Calculated properties

Task: estimate the rVV10 result for skippenite (Bi2Se2Te) (R-3m) (+1.2% uniaxial strain along [0001]).
Answer: harmonic average of the effective mass of holes over crystal directions 0.189 mₑ, strain energy E_s 0.448 meV per atom and uniaxial normal stress (compression negative) 0.369 GPa